Calculated properties

Compound, Space group, System, Theory, Remark, Result
Ir on Mo's site in amorphous Mo2C, -, mean over sites, RPBE on r2SCAN geometries, not checked against measurements; a learned potential made the glass; some hops differ from the host atom's; sites were chosen for an easy hop of the host's atom, attractive interaction energy with a neighbouring Mo vacancy (negative if repulsive) 0.20 eV; activation energy offset from molybdenum self-diffusion by vacancy hopping (migration energy difference minus vacancy binding energy) -0.24 eV
interstitial H in amorphous In-Zn oxide (In:Zn = 5:1), -, "charge -1, as a hydroxyl whose O is bonded to In at 2.14 Å, In at 2.15 Å, with the next O 1.56 Å from H", DFT (r2SCAN), a learned potential made the glass; this method's wavenumbers just missed their lab check, harmonic O-H stretching frequency 2963 cm^-1; R_O-H 1.000 Å; Bader charge of H 0.62 e
disilicon dinitride oxide, Cmc21, "Ru-for-Si substitution, with the pure elements as reservoirs", rev-vdW-DF2 with HSE06 band edges, not converged with the cell's size; not checked against measurements, midgap formation energy 6.90 eV; defect charge state q (EF at midgap) 0.00 e
the gas-phase dissociative electron attachment e⁻ + BFBr2 → BBr2 + F⁻, -, -, CCSD(T)//ωB97X-D3(BJ), not checked against measurements, thermochemical threshold Eth(0 K) 3.66 eV
"AlMe3 adsorbed on bare WC(0001), ending in W", -, "coverage 1.14 per nm², reacted: split into AlC2H6 (on W) and CH3 (on W), 1 Al-C bond opened", r2SCAN+rVV10, "this method missed its lab check; counts from the monomer, though the vapour can be largely dimers; other products may be lower", reactive adsorption energy from the gas (negative if exothermic) -3.26 eV
"loss of one H atom from adsorbed CH2CHCCH to the Ru(10-15) surface, leaving CHCHCCH* and H*", -, -, RPBE//rev-vdW-DF2, -, activation energy from the adsorbed reactant 0.56 eV; TS energy vs. gas-phase reactant -2.24 eV
wurtzite ZnO, P63mc, "Li on Zn's site next to a vacancy of Zn, charge -2, spin 1/2, about C1 symmetry, nucleus: Zn with 4 O at 1.94 to 1.99 Å, 3.48 Å from the atom with the most spin", DD-PBE0 on HSE06 geometries, -, zinc-67 nuclear quadrupole coupling constant (NQCC) -7.25 MHz; spin-up minus spin-down electron count in the atom's Voronoi cell -0.001 electrons
low-density amorphous InGaZnO4 (4.75 g/cm³), -, "O atom (neighbours Ga at 1.83 Å (which has 3 O), In at 2.03 Å (5 O), Zn at 2.10 Å (4 O); 3.14 Å from the defect) at an O vacancy (charge 0; the missing O was bonded to 1 In, 1 Ga and 1 Zn; nearest metals In at 1.6 Å, Ga at 1.7 Å, Zn at 1.8 Å, In at 3.7 Å and Zn at 4.0 Å)", LAK ΔSCF on r2SCAN geometries, not checked against measurements; a learned potential made the glass, core-electron binding energy shift ΔCEBE of O 1s from the O mean in the defect-free film -0.47 eV
reactant complex of the gas-phase oxidative addition Rh(acac) + SiH2Cl2 → Rh(SiH2Cl)(acac)Cl, -, triplet; acac: acetylacetonate, ωB97X-D3(BJ), -, length of the extra rhodium-hydrogen bond connecting the two reaction partners 1.69 Å; Rh–H Mayer BO (additional inter-reactant bond) 0.48; sum of Hirshfeld charges on the atoms of the first reactant 0.04 e; α minus β electron population on the first reactant's atoms 1.87
α-cristobalite SiO2(101) slab terminated by 4.9 single Si–OH groups per nm² of surface, -, "etch step (*O)3ZrF + HCl(g) → (*O)2ZrClF···*OH (HCl adding across the Zr-O back bond; Zr in place of the reacting Si atom), 1.63 nm² cell", HSE06-D3(BJ)//r2SCAN+rVV10, "not checked against measurements; a lower adsorbed state, with the proton already passed, may exist", adsorption energy E_ads before reaction (negative = exothermic) -0.44 eV
"La-doped m-HfO2 (space group P21/c), 6.25 cat.% La, with 1.56% compensating and 3.12% uncompensated vacancies on the O sites", -, "stress-free, one quasi-random Hf30La2O61 cell", r2SCAN+rVV10, not checked against measurements, "min(apc, bpc, cpc) 5.094 Å; intermediate pseudo-cubic cell parameter 5.213 Å; longest cell edge in the pseudocubic setting 5.255 Å"
SiClI2 surface species on tetragonal MoSi2(110) with Mo and Si in the outermost layer, -, -, r2SCAN+rVV10//rev-vdW-DF2, the same calculation in rev-vdW-DF2 missed its lab check, "formation energy referenced to gas-phase HCl, SiH4, HI and H2 -4.89 eV"
gaseous WCp(NO)⁺, -, "doublet, cation of: (cyclopentadienyl)(nitrosyl)tungsten", r2SCAN-D4//ωB97X-D3(BJ), -, electronic energy of the sextet relative to the doublet 0.56 eV; Eel(quartet) − Eel(doublet) 0.64 eV
AlCl2 + H2O⁺ product channel in the gas-phase dissociation of AlCl2(OH2)⁺, -, -, ωB97M-V//ωB97X-D3(BJ), not checked against measurements, energy change on dissociation at 0 K 7.09 eV
second intermediate in the aqueous cleavage of the Si-Si bond of SiH3-SiH3 (a cluster model of silicon) by F⁻ with NH4⁺, -, "3 further explicit waters, etchant at 1 mol/L, its parts already together, associative path; at this point: with the bond broken and a new group on the center", B3LYP-D4/C-PCM, -, Si–Si(leaving group) distance 4.059 Å; interatomic distance between Si and F in the new bond 1.663 Å; angle subtended at the central atom by the added group and the leaving group 92 deg
monoclinic ZrO2, P21/c, "F on O's site next to a vacancy of Zr, charge -3, on the O site with 3 Zr at 2.05 to 2.16 Å, atom: O with 3 Zr at 2.04 to 2.17 Å, 2.5 Å from the defect", r2SCAN ΔSCF, such values missed their lab check, ΔEB(O 1s) relative to the same site in the perfect lattice -1.22 eV; O 1s BE shift referenced to the mean over O sites in the pristine host -1.00 eV; initial-state contribution to the O 1s core-level shift relative to the same site in the perfect crystal -1.19 eV; final-state contribution to the O 1s core-level shift relative to the same site in the perfect crystal -0.03 eV